DFT results

Sc₄PtAu₂Ga (R3̄m) | HSE12s | electronic density of states near the Fermi level (within about 0.2 eV) 0.493 states/eV per atom
cubic perovskite AgZnF₃ | HSE06 | calculated lowest direct band-gap energy E_dir 4.521 eV
Al₃PO₇ (R3m) | r2SCAN | bulk modulus 190 GPa
Mn2Ir (C2/m), at 3 GPa | PBEsol | electronic density of states near the Fermi level (within about 0.2 eV) 0.985 states/eV per atom
Ti₃S₅Te (P31m) | rev-vdW-DF2 | bulk modulus 34 GPa
Fe₅Ga₇ (I4mm) | PBEsol | atomic volume 14.6 Å³ per atom
MgAg2SnSe4 (I-42m), +0.75% biaxial strain in the (110) plane | PET-OMAD-S (machine-learned potential) | total energy per atom referenced to zero strain 0.716 meV/atom | average in-plane normal stress (+ tensile, − compressive) 0.554 GPa
Cd2BiSbO6 (R-3) | HSE06 | calculated E_g 2.81 eV